DFT results

Within r²SCAN+DMFT at 600 K, paramagnetic, sigma-Ni2P2O7 (P21/c) is found to have a largest DMFT instantaneous on-site magnetic moment (z component) of 1.93 μ_B, a maximum persistent local magnetic moment along one axis in the paramagnetic state (DMFT) of 1.90 μ_B and an Eg (DMFT, paramagnetic) of 7.0 eV.
rhombohedral Fe-I boracite (Fe3B7O13I) was studied in PBEsol+DMFT at 600 K, paramagnetic, where its largest DMFT instantaneous on-site magnetic moment (z component) equals 3.89 μ_B, its maximum persistent local magnetic moment along one axis in the paramagnetic state (DMFT) equals 3.87 μ_B and its Eg (DMFT, paramagnetic) equals 3.65 eV.
MgMn2SnO6 (R3) was studied in PBEsol+DMFT at 600 K, paramagnetic, where its largest DMFT instantaneous on-site magnetic moment (z component) equals 4.80 μ_B and its maximum persistent local magnetic moment along one axis in the paramagnetic state (DMFT) equals 4.78 μ_B.
Within r²SCAN+DMFT at 600 K, paramagnetic, alpha-cobalt metavanadate (C2/m) is found to have a largest DMFT instantaneous on-site magnetic moment (z component) of 2.86 μ_B, a maximum persistent local magnetic moment along one axis in the paramagnetic state (DMFT) of 2.82 μ_B and an Eg (DMFT, paramagnetic) of 2.5 eV.
Within PBEsol+DMFT at 600 K, paramagnetic, Ga2IrO6 (Pnnm) is found to have a largest DMFT instantaneous on-site magnetic moment (z component) of 1.84 μ_B, a maximum persistent local magnetic moment along one axis in the paramagnetic state (DMFT) of 1.10 μ_B and a PM-state E_gap (DMFT) of 0.0 eV.
bismuth titanate (Bi4Ti3O12) (Cc) was studied in PBEsol+DMFT at 600 K, paramagnetic, where its largest DMFT instantaneous on-site magnetic moment (z component) equals 1.19 μ_B and its maximum persistent local magnetic moment along one axis in the paramagnetic state (DMFT) equals 0.04 μ_B.
Within PBEsol+DMFT at 600 K, paramagnetic, Ba2CoGe2O7 (C2/c) is found to have a largest DMFT instantaneous on-site magnetic moment (z component) of 2.89 μ_B, a maximum persistent local magnetic moment along one axis in the paramagnetic state (DMFT) of 2.90 μ_B and an Eg (DMFT, paramagnetic) of 3.12 eV.
Within r²SCAN+DMFT at 600 K, paramagnetic, CsSmMnSe3 (Cmcm) (remark: 4f moments left out; 4f levels left out) is found to have a largest DMFT instantaneous on-site magnetic moment (z component) of 4.76 μ_B, a maximum persistent local magnetic moment along one axis in the paramagnetic state (DMFT) of 4.73 μ_B and an Eg (DMFT, paramagnetic) of 2.63 eV.
SmCrTeO6 (P-31c) was studied in PBEsol+DMFT at 600 K, paramagnetic (remark: 4f moments left out; 4f levels left out), where its largest DMFT instantaneous on-site magnetic moment (z component) equals 3.07 μ_B, its maximum persistent local magnetic moment along one axis in the paramagnetic state (DMFT) equals 2.93 μ_B and its Eg (DMFT, paramagnetic) equals 3.05 eV.
Within PBEsol+DMFT at 600 K, paramagnetic, Co3(C2O4)(SeO3)2 (C2/m) is found to have a largest DMFT instantaneous on-site magnetic moment (z component) of 2.91 μ_B, a maximum persistent local magnetic moment along one axis in the paramagnetic state (DMFT) of 2.89 μ_B and an Eg (DMFT, paramagnetic) of 2.02 eV.
LaCrSe3 (Pnma) was studied in r²SCAN+DMFT at 600 K with a fixed double counting, paramagnetic, where its largest DMFT instantaneous on-site magnetic moment (z component) equals 3.44 μ_B and its maximum persistent local magnetic moment along one axis in the paramagnetic state (DMFT) equals 3.20 μ_B.
Within PBEsol+DMFT at 600 K, paramagnetic, cobalt pyrophosphate (Co2P2O7) (P2_1/c) is found to have a largest DMFT instantaneous on-site magnetic moment (z component) of 2.93 μ_B, a maximum persistent local magnetic moment along one axis in the paramagnetic state (DMFT) of 2.92 μ_B and an Eg (DMFT, paramagnetic) of 5.65 eV.